Simulation summary

Q: What does r2SCAN give for Zr2V3Ge4 (space group Pnma, no. 62)?
A: The average volume of zirconium atoms by Bader partitioning is 14.5 Å3, the average volume of vanadium atoms by Bader partitioning is 11.4 Å3 and the average volume of germanium atoms by Bader partitioning is 20.0 Å3.

Q: What does r2SCAN+rVV10 give for RaLaCuS3 (space group Cmcm)?
A: The average volume of radium atoms by Bader partitioning is 30.2 Å3, the average volume of lanthanum atoms by Bader partitioning is 20.4 Å3, the average volume of copper atoms by Bader partitioning is 14.2 Å3 and the average volume of sulfur atoms by Bader partitioning is 29.7 Å3.

Task: estimate the r2SCAN result for ScHf2Zn9 (space group R-3m).
Answer: average volume of scandium atoms by Bader partitioning 12.9 Å3, average volume of hafnium atoms by Bader partitioning 16.7 Å3 and average volume of zinc atoms by Bader partitioning 15.9 Å3

Task: estimate the r2SCAN result for Ca2CuGa7 (space group P4mm, no. 99).
Answer: average volume of calcium atoms by Bader partitioning 14.3 Å3, average volume of copper atoms by Bader partitioning 18.0 Å3 and average volume of gallium atoms by Bader partitioning 20.3 Å3

Q: What does r2SCAN give for Eu2(AsO4)(CO3) (space group P-1, no. 2)?
A: The average volume of europium atoms by Bader partitioning is 16.2 Å3, the average volume of carbon atoms by Bader partitioning is 2.9 Å3, the average volume of arsenic atoms by Bader partitioning is 7.7 Å3 and the average volume of oxygen atoms by Bader partitioning is 14.1 Å3.

Task: estimate the r2SCAN result for Sc2Ti2C3 (space group C2/m, no. 12).
Answer: average volume of scandium atoms by Bader partitioning 11.2 Å3, average volume of titanium atoms by Bader partitioning 9.7 Å3 and average volume of carbon atoms by Bader partitioning 15.2 Å3

Q: What does r2SCAN give for Fr3LaSb2O6 (space group P-3m1)?
A: The average volume of francium atoms by Bader partitioning is 39.1 Å3, the average volume of lanthanum atoms by Bader partitioning is 18.9 Å3, the average volume of antimony atoms by Bader partitioning is 28.8 Å3 and the average volume of oxygen atoms by Bader partitioning is 16.8 Å3.

Q: What does r2SCAN give for Ni2Ge (space group P4/nmm)?
A: The average volume of nickel atoms by Bader partitioning is 11.3 Å3 and the average volume of germanium atoms by Bader partitioning is 13.7 Å3.